Simulation summary

r2SCAN+rVV10 run on clean (0001) surface of ruthenium, reaction 2 PC8H18O3* → P2C16H34O5* + H2O* at a full inhibitor layer of octylphosphonic acid (bound by OctPO3H2 → PC8H18O3* + ½ H2; 5.7 per nm²), 1.57 nm² cell (remark: the reference surface relaxed to a lower form) finished: P-O distance at the transition state (a bond that the reaction breaks) = 2.47 Å, lower bound on the transition state's imaginary frequency = 185 cm-1, zero-point correction to the activation barrier = -0.04 eV